Simulation summary

crystal  symmetry  case  functional  remark  result  experiment
YNbO4  I41/amd  -  HSE  -  density 4.694 g/cc; mean nearest-neighbour distance 1.907 angstrom; lattice constant a 7.233 angstrom; c lattice constant 6.649 angstrom; mean separation ⟨d⟩ between niobium and its 4 closest neighbors 1.832 angstrom  YNbO4 (β-fergusonite, C2/c): density 5.57 g/cm³ (calculated from cell)
ordered LaTe$_{0.75}$S$_{0.25}$(11-20) slab  R-3m, no. 166  10.9 Å thick film  GGA-PBEsol  -  electron work function 2.75 eV  -
Hf$_2$ZrC$_2$N(10-10) slab  P-3m1, no. 164  5.6 Å thick film  r²SCAN+SOC  -  electronic density of states near the Fermi level (within about 0.2 eV) 0.527 states/eV per atom  -
Mg8SiSn3  Pm-3m  Bi substituting for Sn, 1 in 6  GGA-PBEsol  -  calculated occupied-unoccupied gap 0.000 eV  -
MnFe$_8$Co$_3$Ni$_4$  P4mm, no. 99  -  GGA-PBEsol  doubtful  formation energy per atom 0.00 eV/atom  -
TiCoAgAl  P4mm  -  SOGGA  doubtful: it includes the strain energy of another functional's geometry  formation energy per atom -0.30 eV/atom  -
Cr$_2$GaSe$_4$  Fd-3m, no. 227  neutral argon interstitial defect, calculated in a cell of 28 atoms  GGA-PBEsol  -  electronic density of states near the Fermi level (within about 0.4 eV) 0.278 states/eV per atom; spin polarization ratio near the Fermi energy 18.00 %; total spin moment m$_s$ of the cell 24.25 Bohr magnetons; maximum spin magnetic moment on a single atom 2.995 Bohr magnetons  -
TiNi$_8$(110) slab  I4/mmm, no. 139  15.8 Å thick film  GGA-PBEsol  -  electron work function 4.91 eV  -
Ba$_3$Au$_2$Ge$_4$  -  (001) slab, film thickness ~9 Å, plane indexed on the ordered lattice, Sr replacing the outermost Ba atoms  rev-vdW-DF2  -  calculated VBM–CBM gap 0.00 eV  -
CdAs2  I4122  -  HSE12s  -  calculated largest energy gap near the Fermi level 0.935 eV; calculated occupied-unoccupied gap 0.935 eV  band gap 1.0 eV (approximate value, crystalline)
Pd2PtZn2O8  C2/m  -  GGA-PBEsol  -  V/N 11.3 A^3/atom  -
Cd4Te2SSe  Cm  -  HSE  -  mean separation ⟨d⟩ between sulfur and its 4 closest neighbors 2.606 angstrom; mean separation ⟨d⟩ between tellurium and its 4 closest neighbors 2.809 angstrom  -
Ta$_2$Co$_3$Sn  P6$_3$/mmc, no. 194  -  HSE  -  electronic density of states near the Fermi level (within about 0.4 eV) 0.689 states/eV per atom  -
Sb$_6$STe$_8$  -  nanosheet  r²SCAN+D3(BJ)  doubtful  ionization potential 5.35 eV  -
Bi$_4$Sb$_2$SeTe$_8$  Cm, no. 8  -  SevenNet-0+D3(BJ) (machine-learned potential)  -  lowest Γ-point phonon frequency excluding acoustic modes (imaginary reported as negative) 26.25 cm⁻¹  -
SrMg$_8$Ir$_4$  I4/mmm, no. 139  neutral magnesium interstitial, calculated in a cell of 52 atoms  r²SCAN  doubtful: the result may have an error that comes from the set-up or the analysis  largest displacement magnitude among host-lattice atoms 2.065 angstrom  -
PtCu  I4$_1$/amd, no. 141  neutral copper vacancy, in the platinum-rich limit, using a cell of 32 atoms  r²SCAN  -  ΔE$_f$ 1.10 eV  -
Hf$_5$C$_4$N(110) slab  I4/m, no. 87  10.3 Å thick film  GGA-PBEsol  -  calculated VBM–CBM gap 0.00 eV  -
SrYCr$_2$O$_8$  I-4m2, no. 119  -  r²SCAN  -  lattice constant a 7.305 angstrom; c lattice constant 6.311 angstrom  -
H$_4$Hg$_2$N$_2$BrCl  Pmm2, no. 25  -  MACE-MPA-0+D3(BJ) (machine-learned potential)  -  modulus of rigidity (Hill average) 7.83 GPa; Young's modulus (Voigt–Reuss–Hill average) 21.65 GPa; maximum zone-centre phonon frequency ω$_{max}$ of the modelled cell 3262 cm⁻¹; H$_2$HgNCl–H$_2$HgNBr mixing energy (Pmma endmembers as reference) 3.439 meV atom⁻¹; isotropic Poisson ratio (VRH) 0.383; speed of sound (longitudinal, polycrystalline) 2.722 km s⁻¹  -
Sr$_2$MgPd$_3$Ge$_4$  P-4m2, no. 115  neutral magnesium-on-palladium antisite (5-fold site), 30-atom supercell, referenced to the pure elements  HSE  doubtful: it includes the strain energy of another functional's geometry  ΔE$_f$ 1.33 eV  -
Sr$_2$Cu$_4$ZnSi$_3$  C222, no. 21  gallium dopant on a silicon site (4-fold site), on 1 of 9 sublattice sites  BLYP  -  electronic density of states near the Fermi level (within about 0.4 eV) 0.408 states/eV per atom  -
Ni$_3$Si  P6$_3$/mmc, no. 194  iron dopant on a nickel site, on 1 of 18 sublattice sites  PET-OMat-S (machine-learned potential)  -  energy of substitution 0.50 eV  -
ordered In$_{0.75}$Al$_{0.25}$As$_{0.5}$Sb$_{0.5}$  Pmm2, no. 25  germanium dopant on an antimony site (next to 4 In), on 1 of 8 sublattice sites  GGA-PBEsol  -  calculated occupied-unoccupied gap 0.000 eV  -
Zr$_2$Pt$_2$GaSb(110) slab  I-42d, no. 122  6.6 Å thick film  r²SCAN  -  calculated VBM–CBM gap 0.00 eV  -
Hf$_2$S  P6$_3$/mmc, no. 194  palladium dopant on a hafnium site, doped with 6.25% palladium  r²SCAN  -  lattice constant a 3.371 angstrom; c lattice constant 11.77 angstrom; average distance from the impurity site to the 3 nearest atoms 2.724 angstrom; change in cell volume per atom -0.380 %  -
Sr2AgO2Br  R-3m  (11-20) surface, 4.0 Å film  GGA-PBEsol  -  EA 1.73 eV  -
MnAu$_2$Al  P6$_3$/mmc, no. 194  neutral aluminum-on-manganese antisite, 32-atom supercell, referenced to the pure elements  OFR2  doubtful: it includes the strain energy of another functional's geometry  ΔE$_f$ -0.02 eV  -
C(111) slab  Fd-3m, no. 227  film thickness: 4.1 Å, termination: H  SCAN  -  ionization potential 4.22 eV  -
CaAuGa6  P4/mmm  -  r²SCAN  -  electronic density of states near the Fermi level (within about 0.4 eV) 0.268 states/eV per atom  -
CdHg$_2$SeTe$_2$(010) slab  Cmc2$_1$, no. 36  11.7 Å thick film  HSE12s  -  calculated E$_g$^dir 1.343 eV  -
Ti$_2$Ni$_9$Sb  P4/mmm, no. 123  neutral nickel vacancy (site 2 of 4), calculated in a cell of 48 atoms  r²SCAN  -  electronic density of states near the Fermi level (within about 0.4 eV) 0.493 states/eV per atom  -